DFT results

With WC, we obtain for a zinc atom occupying a silicon lattice site (Zn_Si) in beta-cristobalite SiO2 in I-42d (substituted fraction x = 1/8) a calculated largest energy gap near the Fermi level of 5.545 eV and a calculated gap between the highest occupied and lowest unoccupied levels of 0.293 eV. When undoped SiO2 (α-quartz, P3121) is measured, the band gap is 8.9 eV.
With DD-r²SCANH, we obtain for Ni substituting for Si in Si2CN4 in Aea2 (25% Ni) (remark: doubtful: the run may have ended in a false, metastable or unconverged electronic or spin state) a total magnetization of the cell of 2 μ_B.
With PBEsol+U, we obtain for a neutral bromine-on-plutonium antisite (Br_Pu) in PuBr3 in Cmcm (24 atoms/cell) (remark: doubtful) an average DOS within approximately ±0.4 eV of the Fermi level of 0.637 states/eV per atom and a spin polarization P close to the Fermi level of 19.72 %.
Calculations on Ti2W2AlC3 in P6_3mc with PBEsol yield an elastic stiffness constant C33 of 396.0 GPa, an elastic stiffness constant C44 of 180.4 GPa and a ν_VRH of 0.208.